melt-quenched amorphous InGaZnO4 (quench rate 3 K/ps), O atom (bonded to 2 Ga and 1 Zn at 1.85 to 2.07 Å), defect-free, quenched sample 8 by HSE06 on r2SCAN geometries (remark: such values missed their lab check; a learned potential made the glass; the sign means little, as η is near 1) → ¹⁷O QCC (C_Q) 2.66 MHz
amorphous 4:2:3 indium-gallium-zinc oxide, O atom (neighbours In at 2.09 Å (which has 5 O), In at 2.12 Å (5 O), In at 2.20 Å (6 O); H at 2.30 Å; 2.3 Å from the defect) at interstitial H (charge -1; as H on metal; nearest metals Zn at 1.6 Å, In at 1.9 Å, In at 2.4 Å, In at 3.1 Å and In at 3.2 Å) by HSE06 on r2SCAN geometries (remark: such values missed their lab check; a learned potential made the glass; usually not the lowest form at this charge; includes a lasting rearrangement of the glass) → ¹⁷O QCC (C_Q) 5.55 MHz, EFG asymmetry parameter η 0.39
amorphous 1:3:2 indium-gallium-zinc oxide, O atom (bonded to 1 Ga and 3 Zn; 3.24 Å from the defect) at an O vacancy (charge +2; the missing O was bonded to 1 Ga and 2 Zn; nearest metals Zn at 2.4 Å, Zn at 2.6 Å, Ga at 2.8 Å, Ga at 3.4 Å and Ga at 3.4 Å) by r²SCAN (remark: such values missed their lab check; a learned potential made the glass) → ¹⁷O QCC (C_Q) 2.04 MHz, EFG asymmetry parameter η 0.80
amorphous 1:1:4 indium-gallium-zinc oxide, O atom (bonded to 1 In and 3 Zn at 1.92 to 2.15 Å), defect-free, quenched sample 2 by r2SCAN with semicore states (remark: such values missed their lab check; a learned potential made the glass) → ¹⁷O QCC (C_Q) -3.32 MHz
amorphous In-Ga-Zn oxide (In:Ga:Zn = 3:1:2), O atom (bonded to 2 In and 1 Zn at 1.90 to 2.08 Å), defect-free, quenched sample 7 by r2SCAN with semicore states (remark: such values missed their lab check; a learned potential made the glass) → ¹⁷O QCC (C_Q) 4.37 MHz
amorphous 1:4:1 indium-gallium-zinc oxide, O atom (bonded to 3 Ga; 2.99 Å from the defect) at an O vacancy holding two H (charge +2; as one H on metal and a hydroxyl; the missing O was bonded to 3 Ga; nearest metals Ga at 1.8 Å, Ga at 2.4 Å, Ga at 2.8 Å, Ga at 2.9 Å and Ga at 3.1 Å) by HSE06 on r2SCAN geometries (remark: such values missed their lab check; a learned potential made the glass) → ¹⁷O QCC (C_Q) 5.79 MHz
amorphous Ga-Zn mixed oxide with a molar Ga-to-Zn ratio of 1:1, O atom (bonded to 1 Ga and 3 Zn; 3.30 Å from the defect) at interstitial H (charge -1; as a hydroxyl; nearest metals Zn at 2.5 Å, Ga at 2.6 Å, Zn at 2.6 Å, Zn at 2.6 Å and Zn at 2.6 Å) by HSE06 on r2SCAN geometries (remark: such values missed their lab check; a learned potential made the glass; it may ionize in a larger cell; metals trap two of the electrons, and in HSE06 such forms are almost never as stable as charge +1; includes a lasting rearrangement of the glass) → ¹⁷O QCC (C_Q) 3.18 MHz
amorphous 2:1:2 indium-gallium-zinc oxide, O atom (bonded to 2 In, 1 Ga and 1 Zn; to 2 In and 1 Zn without the defect; 2.94 Å from the defect) at an O vacancy holding one H (charge -1; as H on metal; the missing O was bonded to 3 In; nearest metals In at 2.1 Å, In at 2.1 Å, In at 2.2 Å, Ga at 3.3 Å and In at 3.3 Å) by r²SCAN (remark: such values missed their lab check; a learned potential made the glass; metals trap two of the electrons, and in HSE06 such forms are almost never as stable as charge +1) → ¹⁷O QCC (C_Q) -3.25 MHz, EFG asymmetry parameter η 0.83
amorphous 2:2:1 indium-gallium-zinc oxide, O atom (bonded to 1 In and 2 Ga; 2.11 Å from the defect) at interstitial H (charge -1; as a hydroxyl; nearest metals Zn at 2.5 Å, Ga at 2.5 Å, In at 2.7 Å, Ga at 2.8 Å and Ga at 2.8 Å) by r²SCAN (remark: such values missed their lab check; a learned potential made the glass; metals trap two of the electrons, and in HSE06 such forms are almost never as stable as charge +1) → ¹⁷O QCC (C_Q) 4.25 MHz, EFG asymmetry parameter η 0.83
amorphous 1:2:1 indium-gallium-zinc oxide, O atom (bonded to 2 In and 1 Ga; 2.89 Å from the defect) at an O vacancy holding one H (charge +1; as H on metal; the missing O was bonded to 1 In, 1 Ga and 1 Zn; nearest metals Ga at 1.7 Å, Zn at 1.9 Å, In at 2.9 Å, Zn at 3.5 Å and Ga at 3.5 Å) by LAK on r2SCAN geometries (remark: such values missed their lab check; a learned potential made the glass; includes a lasting rearrangement of the glass) → ¹⁷O QCC (C_Q) 4.35 MHz
amorphous 2:1:1 indium-gallium-zinc oxide, O atom (neighbours Zn at 1.87 Å (which has 4 O), In at 2.16 Å (6 O), In at 2.25 Å (5 O), In at 2.26 Å (5 O); 2.75 Å from the defect) at an O vacancy (charge +2; the missing O was bonded to 3 In and 1 Zn; nearest metals In at 2.2 Å, In at 2.2 Å, In at 2.4 Å, Zn at 2.9 Å and In at 3.6 Å) by LAK on r2SCAN geometries (remark: such values missed their lab check; a learned potential made the glass; includes a lasting rearrangement of the glass) → ¹⁷O QCC (C_Q) 0.49 MHz, EFG asymmetry parameter η 0.65
amorphous In-Ga mixed oxide with a molar In-to-Ga ratio of 1:1, O atom (bonded to 1 In and 2 Ga; 2.97 Å from the defect) at interstitial H (charge -1; as H on metal; nearest metals In at 1.9 Å, In at 2.0 Å, Ga at 2.6 Å, In at 2.9 Å and Ga at 3.4 Å) by r²SCAN (remark: such values missed their lab check; a learned potential made the glass; usually not the lowest form at this charge; includes a lasting rearrangement of the glass) → ¹⁷O QCC (C_Q) -4.19 MHz, EFG asymmetry parameter η 0.70
amorphous 5:1:3 indium-gallium-zinc oxide, O atom (bonded to 1 In, 1 Ga and 1 Zn; 3.12 Å from the defect) at interstitial H (charge -1; as a hydroxyl; nearest metals Zn at 2.3 Å, Zn at 2.6 Å, Zn at 2.6 Å, In at 2.7 Å and Ga at 3.0 Å) by r²SCAN (remark: such values missed their lab check; a learned potential made the glass; it may ionize in a larger cell; metals trap two of the electrons, and in HSE06 such forms are almost never as stable as charge +1) → ¹⁷O QCC (C_Q) 4.05 MHz, EFG asymmetry parameter η 0.70